Calculated properties

Formula	Space group	Case	Theory	Result
ordered W0.5Mo0.5	Cmmm	-	EAM (force field)	mean atomic volume 15.8 Å3/atom
CoNiCu	P3m1	neutral Co_Cu defect, 27-atom cell, from the pure elements	PET-OMat-S (machine-learned potential)	formation energy 0.16 eV
ordered In0.5Ga0.5N	C2/m	-	DFT (PBE)	mean atomic volume 11.4 Å3/atom
CoAl4	I4/m	(001) surface, 3.8 Å film	optB88-vdW	WF 3.76 eV